{"formula": "protonolysis reaction Al(CH3)3(g) + PH3(g) → Al(CH3)2(PH2)(g) + CH4(g)", "xc": "ωB97M-V//ωB97X-D3(BJ)", "Eckart tunneling factor at the highest transition state (100 °C)": 3.5, "Eckart tunneling factor at the highest transition state (200 °C)": 2, "Eckart tunneling factor at the highest transition state (300 °C)": 1.6, "Eckart tunneling factor at the highest transition state (400 °C)": 1.4}
{"formula": "protonolysis reaction AlH(CH3)2(g) + PH3(g) → Al(CH3)2(PH2)(g) + H2(g)", "xc": "ωB97M-V//ωB97X-D3(BJ)", "Eckart tunneling factor at the highest transition state (100 °C)": 2.6, "Eckart tunneling factor at the highest transition state (200 °C)": 1.8, "Eckart tunneling factor at the highest transition state (300 °C)": 1.5, "Eckart tunneling factor at the highest transition state (400 °C)": 1.3}
{"formula": "gas-phase reaction Mo((CH3)3CN)2(N(CH3)2)2 + SiH4 ⟶ Mo((CH3)3CNH)((CH3)3CN)(N(CH3)2)2(SiH3), an addition", "xc": "ωB97M-V//ωB97X-D3(BJ)", "Eckart tunneling factor at the highest transition state (100 °C)": 1, "Eckart tunneling factor at the highest transition state (200 °C)": 1, "Eckart tunneling factor at the highest transition state (300 °C)": 1, "Eckart tunneling factor at the highest transition state (400 °C)": 1}
{"formula": "the gas-phase ligand exchange Si(CH3)3(N(CH3)2) + SiCl(CH3)3 → SiCl(CH3)2(N(CH3)2) + Si(CH3)4", "xc": "ωB97M-V//ωB97X-D3(BJ)", "Eckart tunneling factor at the highest transition state (100 °C)": 1, "Eckart tunneling factor at the highest transition state (200 °C)": 1, "Eckart tunneling factor at the highest transition state (300 °C)": 1, "Eckart tunneling factor at the highest transition state (400 °C)": 1}
{"formula": "the gas-phase abstraction IrH(PF3)4 + Cl → Ir(PF3)4 + HCl", "xc": "ωB97M-V//ωB97X-D3(BJ)", "Eckart tunneling factor at the highest transition state (100 °C)": 1, "Eckart tunneling factor at the highest transition state (200 °C)": 1, "Eckart tunneling factor at the highest transition state (300 °C)": 1, "Eckart tunneling factor at the highest transition state (400 °C)": 1}
{"formula": "gas-phase oxidative addition Ru(PhEt) + HF → RuH(PhEt)F", "case": "PhEt: ethylbenzene", "xc": "ωB97M-V//ωB97X-D3(BJ) (ωB97X-V for some structures)", "Eckart tunneling factor at the highest transition state (100 °C, triplet path)": 2.1, "Eckart tunneling factor at the highest transition state (200 °C, triplet path)": 1.5, "Eckart tunneling factor at the highest transition state (300 °C, triplet path)": 1.3, "Eckart tunneling factor at the highest transition state (400 °C, triplet path)": 1.2}
{"formula": "gas-phase ligand exchange between Ir(CH3)3F3 and Al(CH3)3 to form Ir(CH3)4F2 and Al(CH3)2F", "xc": "ωB97M-V//ωB97X-D3(BJ)", "Eckart tunneling factor at the highest transition state (100 °C)": 1, "Eckart tunneling factor at the highest transition state (200 °C)": 1, "Eckart tunneling factor at the highest transition state (300 °C)": 1, "Eckart tunneling factor at the highest transition state (400 °C)": 1}
{"formula": "gas-phase ligand exchange between BBr3 and AlI3 to form BBr2I and AlBrI2", "xc": "ωB97M-V//ωB97X-D3(BJ)", "Eckart tunneling factor at the highest transition state (100 °C)": 1, "Eckart tunneling factor at the highest transition state (200 °C)": 1, "Eckart tunneling factor at the highest transition state (300 °C)": 1, "Eckart tunneling factor at the highest transition state (400 °C)": 1}